| formula | symmetry | method | result |
|---|---|---|---|
| Sc2AlSe | Cmcm, no. 63 | r²SCAN | formation enthalpy -1.14 eV/atom |
| Mg6CdZnO8 | P4/mmm | HSE | theoretical SOC-corrected band gap 2.95 eV |
| (411) β-Y5Mg24 surface | - | r²SCAN | surface energy σ 0.89 J/m^2 |
| Ca3MgO4 | Pm-3m, no. 221 | HSE | formation enthalpy -2.84 eV/atom |